[r²SCAN] orthorhombic SrPb in Cmcm: volume-normalised absorption cross-section of a small spherical particle in water over 400–700 nm = 13 μm²/μm³, volume-normalised absorption cross-section of a small spherical particle in water over 700–1350 nm = 3.8 μm²/μm³
[r²SCAN + SOC] orthorhombic AgCuCdCl4 in Imma: VB spin splitting = 0.00 meV, linear spin-splitting coefficient for holes = 0.00 eV Å, spin-splitting energy ΔE (CB) = 0.00 meV, spin-splitting coefficient α for conduction electrons = 0.00 eV Å